Calculated properties

According to PBEsol+U, UOS (uranium oxysulfide) (P4/nmm, #129) (remark: doubtful) has a N(E) within ~0.4 eV of EF of 0.026 states/eV per atom and a spin polarization near the Fermi level of 47.88 %.
At the HISS level, the point defect V_Ta^{0} in Zr3Ta2Ge3 (P6_3/mcm, #193) (supercell of 32 atoms) shows a N(E) within ~0.4 eV of EF of 0.376 states/eV per atom.
According to r2SCAN meta-GGA, the point defect Ag_Au in Pt3Au2 (P-3m1, #164) (1/14 substitution) has a N(E) within ~0.4 eV of EF of 0.871 states/eV per atom.
According to SOGGA, the point defect V_Sn^{0} (7-fold site) in Rh3Sn7 (Im-3m, #229) (supercell of 40 atoms) has a N(E) within ~0.4 eV of EF of 0.386 states/eV per atom.
According to r2SCAN meta-GGA, the point defect Sr_Ta in L12 TaCo3 (Pm-3m, #221) (1/8 substitution) has a N(E) within ~0.4 eV of EF of 0.961 states/eV per atom.
According to HSE06 hybrid DFT, Y5ZrSb6 (C2/m, #12) has a N(E) within ~0.4 eV of EF of 0.216 states/eV per atom.
At the HSE06 hybrid DFT level, Pd2AgSe4 (I4_1/amd, #141) shows a N(E) within ~0.4 eV of EF of 0.411 states/eV per atom.
At the r2SCAN+SOC level, the point defect B_C (next to 2 Ta and 4 Ti) in TaTi3C4 (Pm-3m, #221) (1/16 substitution) shows a N(E) within ~0.4 eV of EF of 0.225 states/eV per atom.
At the r2SCAN meta-GGA level, the point defect Sb_Bi in Sc4ZrNi2Bi (Fmmm, #69) (1/4 substitution) shows a N(E) within ~0.4 eV of EF of 0.945 states/eV per atom.
According to OFR2, P substituting for Se in Y4TeSe2 (R-3m) (25% P) has a N(E) within ~0.4 eV of EF of 0.633 states/eV per atom.
According to GAM, the point defect Ti_Nb (14-fold site) in Ta2Nb2W7Mo (P3m1, #156) (1/6 substitution) (remark: doubtful) has a N(E) within ~0.4 eV of EF of 0.578 states/eV per atom.
According to SOGGA11, MoW2O8 (Amm2, #38) has a N(E) within ~0.4 eV of EF of 0.285 states/eV per atom.
According to vdW-DF3-opt1, TaWMo4RuIr (Pmm2, #25) has a N(E) within ~0.4 eV of EF of 1.025 states/eV per atom and a W2Mo4RuIr–Ta2Mo4RuIr mixing energy (Pmmm endmembers as reference) of -4.414 meV per atom.
At the r2SCAN meta-GGA level, the point defect V_Hf^{0} (6-fold site) in ScHf5Si4 (P4/m, #83) (supercell of 40 atoms) shows a N(E) within ~0.4 eV of EF of 0.667 states/eV per atom.
According to HSE06 hybrid DFT, the point defect La_Ba (9-fold site) in Ba2CaAu (P4mm, #99) (1/16 substitution) has a N(E) within ~0.4 eV of EF of 0.835 states/eV per atom.
According to r2SCAN meta-GGA, the point defect C_i^{0} in Ti2TaFe (P4/mmm, #123) (supercell of 32 atoms) has a N(E) within ~0.4 eV of EF of 0.695 states/eV per atom.